Computed values

Ba3SiN3 (R-3) was studied in MACE-MPA-0+D3(BJ) (machine-learned potential), where its G$_{H}$ equals 24.89 GPa, its E$_{Hill}$ equals 64.59 GPa, its single-crystal elastic constant C11 equals 94.40 GPa, its single-crystal elastic constant C12 equals 44.78 GPa, its single-crystal elastic constant C13 equals 29.65 GPa and its single-crystal elastic constant C33 equals 84.89 GPa.
Within MACE-MPA-0 (machine-learned potential), MgCu2TiSe4 (I-4) is found to have a G$_{H}$ of 15.81 GPa, an E$_{Hill}$ of 43.13 GPa, a single-crystal elastic constant C11 of 69.88 GPa, a single-crystal elastic constant C12 of 44.32 GPa, a single-crystal elastic constant C13 of 45.93 GPa and a single-crystal elastic constant C33 of 63.68 GPa.
Within PET-MAD-S 1.6 (machine-learned potential), ordered In$_{0.75}$Ga$_{0.25}$Sb (P4/mmm) is found to have a G$_{H}$ of 25.67 GPa, an E$_{Hill}$ of 66.27 GPa, a single-crystal elastic constant C11 of 85.49 GPa, a single-crystal elastic constant C12 of 54.47 GPa, a single-crystal elastic constant C13 of 18.46 GPa and a single-crystal elastic constant C33 of 121.7 GPa.
gallium niobate (GaNbO$_{4}$) (P2/c) was studied in PBEsol, where its G$_{H}$ equals 78.88 GPa, its E$_{Hill}$ equals 209.6 GPa, its Poisson's ratio from the Hill-averaged bulk and shear moduli equals 0.329, its longitudinal sound velocity v$_{l}$ (polycrystalline) equals 7.229 km/s and its S-wave velocity of the polycrystalline material equals 3.651 km/s.
Within PET-OMat-S (machine-learned potential), Ag$_{7}$Cu$_{2}$Sn$_{3}$ (P3m1) is found to have a G$_{H}$ of 6.66 GPa, an E$_{Hill}$ of 19.41 GPa, a single-crystal elastic constant C11 of 84.40 GPa, a single-crystal elastic constant C12 of 82.17 GPa, a single-crystal elastic constant C13 of 49.81 GPa and a single-crystal elastic constant C33 of 127.7 GPa.
KYO2 (P63/mmc) (at 10 GPa) was studied in PET-OMat-S (machine-learned potential), where its G$_{H}$ equals 62.58 GPa, its E$_{Hill}$ equals 160.5 GPa, its single-crystal elastic constant C11 equals 238.5 GPa, its single-crystal elastic constant C12 equals 86.92 GPa, its single-crystal elastic constant C13 equals 65.61 GPa and its single-crystal elastic constant C33 equals 201.9 GPa.
ordered Mg$_{0.25}$Cd$_{0.25}$Hg$_{0.5}$Te (Pmm2) was studied in PET-OMAD-S (machine-learned potential), where its G$_{H}$ equals 9.49 GPa, its E$_{Hill}$ equals 26.24 GPa, its Poisson's ratio from the Hill-averaged bulk and shear moduli equals 0.383, its longitudinal sound velocity v$_{l}$ (polycrystalline) equals 2.804 km/s, its S-wave velocity of the polycrystalline material equals 1.221 km/s and its Θ$_{D}$ (elastic) equals 126.5 K.
NaCaTlSi (F$\bar{4}$3m) was studied in PET-OMat-S (machine-learned potential), where its G$_{H}$ equals 9.73 GPa, its E$_{Hill}$ equals 26.62 GPa, its single-crystal elastic constant C11 equals 52.17 GPa, its single-crystal elastic constant C12 equals 23.97 GPa, its single-crystal elastic constant C44 equals 7.57 GPa and its Poisson's ratio from the Hill-averaged bulk and shear moduli equals 0.367.